Simulation summary

r2SCAN meta-GGA run on Mn2Rh3Ge (Cmmm, #65) finished: speed of sound (longitudinal, polycrystalline) = 5.617 km s⁻¹, vt (polycrystal) = 3.018 km s⁻¹, θD from the mean sound velocity = 417.1 K
MS0 run on Ca2Au2Zn (P4/mbm), (100) surface, 3.7 Å film (remark: doubtful) finished: average DOS within approximately ±0.2 eV of the Fermi level = 0.499 states/eV per atom
r2SCAN-L run on NbRu2Zn (Immm, #71) finished: average DOS within approximately ±0.4 eV of the Fermi level = 0.809 states/eV per atom
r2SCAN meta-GGA run on Heusler HfPd2Sn (Fm-3m, #225) finished: average DOS within approximately ±0.2 eV of the Fermi level = 0.373 states/eV per atom, Fermi velocity averaged over the Fermi surface = 5.604 10⁵ m/s
DFT (PBEsol) run on VSiSb (P4/nmm, #129) finished: volume per atom = 16.0 Å³ per atom
DFT (PBEsol) run on VGeSb (P4/nmm), (100) surface, 5.4 Å film finished: specific surface energy = 1.55 J/m^2
mBEEF run on CdHg2Se3 (Cmc2_1, #36) finished: volume per atom = 29.5 Å³ per atom
HSE06 hybrid DFT run on Ta3In2Se6(10-11) slab (R32, #155), film thickness 15.1 Å finished: vacuum work function = 4.06 eV
HSE06 hybrid DFT run on KCdBiCl6 (P312), (11-20) surface, 13.8 Å film finished: specific surface energy = 0.16 J/m^2
MS-B86bl run on InAt3 (C2/m, #12), two-dimensional (2D) nanosheet, 1-layer-thick film finished: electron band mass = 1.10 mₑ
mBEEF run on Cs2MgMnCl6 (I4/mmm, #139) finished: maximum local spin moment = 4.587 Bohr magnetons
BEEF-vdW run on MgZnO2(100) slab (Pna2_1, #33), film thickness 8.5 Å finished: ionisation energy = 5.84 eV